Calculations on the reaction B-O + HF → B-F + H-O of one molecule with one B-O bond in borosilicate glass with an atomic ratio B:Si = 4:15 (modeled as Si30B8O72) (at one 1.38 Å bond picked for a low product, with the attacked B bonded to 3 O, and the leaving O to 2 B at an angle of 130° to the bond) with r²SCAN+rVV10 (remark: the glass is a bond-switching model) yield a zero-point correction to the energy of the molecule beside the bond before it reacts (relative to the free gas and the empty glass) of 0.08 eV, a zero-point correction to the transition-state energy (relative to the free gas and the empty glass) of -0.03 eV and a zero-point correction to the reaction energy (from the free gas and the empty glass) of 0.11 eV.
Calculations on the aqueous species Zn(C2O4)(OH)(H2O)2⁻ (distorted trigonal bipyramidal, singlet, ligand bound by 2 carboxyl O; ligand, in any protonation state: oxalate) with ωB97M-V/SMD//B3LYP-D4 with no outer waters yield a HOMO energy of -9.631 eV, a LUMO energy (may be a diffuse state) of 0.599 eV, a continuum solvation energy of -406.9 kJ/mol and a dipole moment (about the center of mass) of 18.46 D.
With transition-state theory on r²SCAN+rVV10, we obtain for tetrakis(ethylmethylamido)hafnium adsorbed on AlN(0001) slab in which three of every four top aluminum atoms carry NH2 and the fourth carries NH3 (1.00 nm² cell) (remark: not checked against measurements; crowded by its periodic images; the polar slab has an unscreened field) a Arrhenius activation energy of molecular desorption (250 °C) of 0.89 eV, a log10 of the prefactor of molecular desorption in s⁻¹ (250 °C) of 19.9, a log10 of the rate constant of molecular desorption in s⁻¹ (150 °C) of 9.3, a log10 of the rate constant of molecular desorption in s⁻¹ (250 °C) of 11.3 and a log10 of the rate constant of molecular desorption in s⁻¹ (350 °C) of 12.7.
With ωB97X-D3(BJ), we obtain for gaseous TaF2Cl3⁻ (doublet, anion of: trichlorodifluorotantalum) a Hirshfeld charge on the Ta atom of 0.53 e, a Hirshfeld charge on each F atom of -0.26 e, a least positive Hirshfeld charge on one Cl atom of -0.37 e, a most positive Hirshfeld charge on one Cl atom of -0.28 e, a Hirshfeld spin population on the Ta atom of 0.79 and a Hirshfeld spin population on each F atom of 0.01.
With r²SCAN+rVV10, we obtain for monolayer SnSe (SnS type) (at -2% strain along the zigzag axis with the other axis held, uniform polarization reversal at fixed lattice) (remark: not checked against measurements) a switching barrier of 63.84 meV per 4-atom cell.
Calculations on tetragonal LuNi2Si2 (space group I4/mmm) ((111) top surface, current in that plane and perpendicular to [1-10], single crystal with fully diffuse surfaces) with r²SCAN + a Boltzmann size-effect model (remark: not checked against measurements; its bulk resistivity comes from a calculation that missed its lab check) yield a square-wire resistivity at 295 K (5 nm wide) of 25.0 μΩ cm, a square-wire resistivity at 295 K (10 nm wide) of 18.5 μΩ cm and a square-wire resistivity at 295 K (20 nm wide) of 15.2 μΩ cm.
With ωB97X-D3(BJ), we obtain for gaseous CrS2⁻ (quartet, anion of: chromium disulfide) a Cr-S distance (center to ligand) of 2.096 Å and a S-Cr-S angle of 171 degrees.
Calculations on the gas-phase dissociative ionization e⁻ + GaMe3(CO) → GaMe3⁺ + CO + 2 e⁻ with CCSD(T)//ωB97X-D3(BJ) (remark: not checked against measurements) yield a thermochemical threshold energy at 0 K of 8.83 eV.
Calculations on the bond-breaking step that turns adsorbed CH3N(CH3)CH2CHN(CH)CH3 into adsorbed CH3N(CH3)CH2CHN(C)CH3 plus hydrogen adatom on Al/Co-terminated CoAl(110) with harmonic transition-state theory on rev-vdW-DF2 (remark: this method missed its lab check on barriers) yield a log10 of the forward rate constant in s⁻¹ (200 °C) of 10.2, a log10 of the forward rate constant in s⁻¹ (300 °C) of 10.8, a log10 of the forward rate constant in s⁻¹ (400 °C) of 11.2 and a log10 of the backward rate constant in s⁻¹ (300 °C, per site at unit coverages) of 4.7.
With r2SCAN, we obtain for a Zn atom (with a share of the trapped electrons; neighbours O at 1.92, 1.96 and 2.02 Å; nearest metal In at 2.67 Å; 1.98 Å from the defect) at an O vacancy (charge 0; the missing O was bonded to 2 In and 2 Zn; nearest metals In at 2.0 Å, Zn at 2.0 Å, Zn at 2.1 Å, In at 2.4 Å and Zn at 3.4 Å) in amorphous In-Zn oxide (In:Zn = 1:2) (remark: not checked against measurements; a learned potential made the glass; it may ionize in a larger cell; with the core hole its sign may differ) an initial-state Zn 1s binding-energy shift (relative to its element's mean in the defect-free film) of 0.95 eV and an initial-state Zn 1s binding-energy shift (relative to the same atom without the defect) of 0.67 eV.
With r²SCAN+rVV10, we obtain for Pca21-phase Hf0.5Zr0.5O2 doped with 6.25% Ga and 6.25% Sc (cation-site basis) and containing 3.12% compensating O vacancies (O-site basis) (stress-free, one quasi-random Hf14Zr14Ga2Sc2O62 cell, uniform polarization reversal with the polar and spacer layers swapping roles) (remark: a more distorted form of the stress-free polar phase is lower) a mean travel of the anions relative to the cations of 0.472 Å and an effective charge of an anion over its travel of -1.95 e.
Calculations on the dissociative attachment of a free electron to BCl(PH3) (gas phase, products B(PH3)⁻ and Cl) with CCSD(T)//ωB97X-D3(BJ) (remark: not checked against measurements; a ground state's spin is unsure; the neutral has a lower form) yield a thermochemical threshold energy at 0 K of 4.14 eV.
Calculations on the band of the bend of CH bonded to two C and Hf (mixed with the C-C stretch of CH bonded to two C and Hf; the highest in wavenumber of 5 such; 2 modes per cell) at the reacting site before the step O-Hf(C5H5)(NMe2)2* → O-HfH(C5H5)(NMe2)* + MeN=CH2 (earlier: HfCp(NMe2)3 binds at O-H and loses NMe2 as HNMe2) on SiO2(101) (α-cristobalite, 4.9 single silanols/nm²) (1.6 nm² cell) with PBEsol (remark: not checked against measurements; rough, from few k-points) yield an infrared intensity (per cell, summed over both in-plane directions) of 5.1 km/mol.
With RPBE//rev-vdW-DF2, we obtain for SiCH3* + H* → CH4* + Si* on Ru(0001) (remark: not checked against measurements) a reaction energy (each species adsorbed separately) of 0.72 eV.
Calculations on the gas-phase reaction Hf(CH3O)3Cp + SiH3NHSiH3 → Hf(N(SiH3)2)(CH3O)3 + CpH (second reactant: a molecular model of an imide bridge; surface modeled: silicon nitride) with ωB97X-D3(BJ) yield a reaction entropy at 298 K and 1 bar of 3.6 J/(mol K) and a zero-point contribution to the reaction enthalpy of -3.1 kJ/mol.
Calculations on subsurface interstitial C in stepped Ir(211) (1.4 C atoms/nm², most stable site up to 2.15 Å deep) with BEEF-vdW on rescaled rev-vdW-DF2 geometries (remark: the same calculation in rev-vdW-DF2 missed its lab check on pure metals) yield an absorption energy (C taken from gaseous CH4 minus 2 H2, negative if exothermic) of 2.38 eV and an energy relative to C on the surface of 1.06 eV.
Calculations on the ligand transfer F* + SiCl4 → Cl* + SiFCl3, which hands Cl to a top Al atom (originally bonded to 3 O and 3 F; already with 1 Cl in place of as many F) on fluorinated α-Al2O3(0001) with 15.3×10¹⁴ F/cm² (1.37 nm² cell) with HSE06-D3(BJ)//r²SCAN+rVV10 (remark: not checked against measurements; a surface atom is also pulled from its site) yield a reaction energy (from the separated reactants to the adsorbed products, before desorption) of 1.45 eV.
With HSE06, we obtain for wurtzite Zn0.67Mg0.33O doped with 8.33% Be on the cation sites (stress-free, one quasi-random Zn28Mg16Be4O48 cell) (remark: the same calculation in r2SCAN+rVV10 missed its lab check) an optical permittivity perpendicular to c of 3.29 and an optical permittivity along c of 3.35.
Calculations on Ce-doped polar orthorhombic ZrO2 (Pca2₁) with Ce on 6.25% of cation sites ((111) film at 0% biaxial strain, one quasi-random Zr30Ce2O64 cell) with PBEsol (remark: not checked against measurements) yield a lattice constant a of 5.270 Å, a lattice constant b of 5.081 Å and a lattice constant c of 5.102 Å.
Calculations on the reaction MoOCl4 → MoOCl3* + Cl* on amorphous MoO3 surface bearing 4.1 OH groups per square nanometer, a model of the native oxide on Mo metal (1.46 nm² cell) with r²SCAN+rVV10 (remark: not checked against measurements; one patch of a glass that a learned potential made) yield a reaction energy (from the separated reactants to the adsorbed products) of -1.01 eV.
With PBEsol on rescaled r²SCAN geometries, we obtain for the bound C–vacancy pair, with the vacancy on the Al site, in cubic Al2Pt (space group Fm-3m) (C next to 4 Al and 1 Pt, host Pt displaced off the lattice sites, including the vacancy's formation, C taken from CH4 with release of H2, removed Al referred to the pure element) (remark: not checked against measurements) a solution energy (without zero-point energy) of 5.37 eV and a solution energy (with zero-point energy from r2SCAN) of 4.81 eV.
Calculations on an O atom (bonded to 4 In at 2.12 to 2.24 Å) in amorphous phase of In-Ga-Zn-O with 10:1:1 cation stoichiometry (defect-free, quenched sample 1) with HSE06 on r²SCAN geometries (remark: such values missed their lab check; a learned potential made the glass) yield a quadrupole coupling C_Q of ¹⁷O of -1.79 MHz.
With r²SCAN+rVV10, we obtain for polar orthorhombic (Pca21) Hf0.75Zr0.25O2 with Ba on 3.12% of the cation sites and compensating vacancies on 1.56% of the O sites (stress-free, one quasi-random Hf23Zr8BaO63 cell, single domain, axis 1 the long one and 3 along the polarization as counted from fluorite) (remark: not checked against measurements) an elastic constant C44 of 92 GPa, an elastic constant C55 of 90 GPa and an elastic constant C66 of 124 GPa.
With optB88-vdW//rev-vdW-DF2, we obtain for amidinate ligand transfer to the Al/Rh-terminated RhAl(110) surface (AlH2(Me-amd)* → AlH2* + Me-amd*) (Me-amd: N,N'-dimethylacetamidinate) (remark: this method puts whole depositions too far uphill) a reaction energy (each species adsorbed separately) of 0.94 eV.
With PBEsol on r²SCAN+rVV10 geometries, we obtain for anatase TiO2 with 1 Ti replaced by Sn in a supercell of 8 formula units ((101) film at +2% biaxial strain, space group Cm, the ideal anatase cell's axes) (remark: this method missed its lab check) an optical permittivity along a of 6.54, an optical permittivity along b of 6.25 and an optical permittivity along c of 5.97.
Calculations on the band of the Si-Cl stretch of Cl bonded to Si (mixed with the motion of the slab's own bonds; one mode per cell) at the reacting site before the step Cl* + H* → HCl(g) (at the two atoms of one dimer (Si-Cl and Ge-H)) on otherwise adsorbate-free Si(001)(2×1) (2.4 nm² cell) with rev-vdW-DF2 yield a harmonic wavenumber of 492 cm-1.
With PBEsol, we obtain for wurtzite AlN with Mg on 25% of the cation sites and Ti on 25% of the cation sites (stress-free, one quasi-random Al24Mg12Ti12N48 cell, uniform polarization reversal through the layered hexagonal structure) (remark: not checked against measurements) an energy of the reversed state relative to the start, with the dopants left in place of 8.6 meV per formula unit and a spontaneous polarization (half the charge switched along c) of 113.2 μC/cm².
With HSE06 on r²SCAN geometries, we obtain for a Zn atom (neighbours O at 1.94, 1.95 and 2.02 Å; nearest metal Zn at 2.76 Å; 1.75 Å from the defect) at an O vacancy (charge +1; the missing O was bonded to 4 Zn; nearest metals Zn at 1.8 Å, Zn at 1.9 Å, Zn at 2.4 Å, Zn at 3.0 Å and Zn at 3.1 Å) in amorphous Ga-Zn mixed oxide with a molar Ga-to-Zn ratio of 1:5 (remark: not checked against measurements; a learned potential made the glass; the isotropic part lacks core polarization; this form is never the stable one in HSE06) an isotropic ⁶⁷Zn hyperfine coupling of 234 MHz, a principal ⁶⁷Zn hyperfine value (smallest in size) of 222 MHz, a principal ⁶⁷Zn hyperfine value (middle in size) of 224 MHz and a principal ⁶⁷Zn hyperfine value (largest in size) of 255 MHz.
With r2SCAN, we obtain for a Si vacancy near the interface of SiO2 on the polar faces of 4H-SiC (3.2 Å into the 4H-SiC from interface 1, the Si face, (0001), of 4H-SiC against SiO2, at a site bonded to 4 C) (remark: one site in one model; one charge is only metastable; the same calculation in HSE06 missed its lab check) a transition level above valence band of 4H-SiC (-3/-4) of 2.89 eV.
Calculations on Be and Si co-doped wurtzite AlN (12.5% and 12.5% of cation sites, respectively) (stress-free, one quasi-random Al36Be6Si6N48 cell, single domain) with LDA (remark: the same calculation in r2SCAN+rVV10 missed its lab check) yield a piezoelectric constant d33 of 5.4 pm/V, a piezoelectric constant d31 of -2.2 pm/V, a piezoelectric constant d15 of -2.7 pm/V and a piezoelectric constant d33,f of a clamped film (along c) of 4.04 pm/V.
Calculations on perovskite SrTiO3:Ba (1 Ba_Sr per 4 f.u.) (stress-free, space group Pm, pseudocubic axes a ≤ b ≤ c) with PBEsol (remark: the same calculation in PBEsol on the r2SCAN+rVV10 structure missed its lab check; a lower form of the perovskite cell exists) yield an optical permittivity along a of 6.25, an optical permittivity along b of 6.10 and an optical permittivity along c of 6.10.
With binary-encounter-Bethe (BEB) theory on Hartree-Fock orbitals with an ωB97M-V threshold, we obtain for gaseous OsOCl2 (name: dichlorooxoosmium) (remark: not checked against measurements; Hartree-Fock's electronic state may differ from DFT's) a total electron-impact ionization cross section at 10 eV of 0.0764 Å², a total electron-impact ionization cross section at 12 eV of 0.366 Å², a total electron-impact ionization cross section at 15 eV of 1.25 Å², a total electron-impact ionization cross section at 20 eV of 3.81 Å², a total electron-impact ionization cross section at 30 eV of 7.57 Å² and a total electron-impact ionization cross section at 50 eV of 10.8 Å².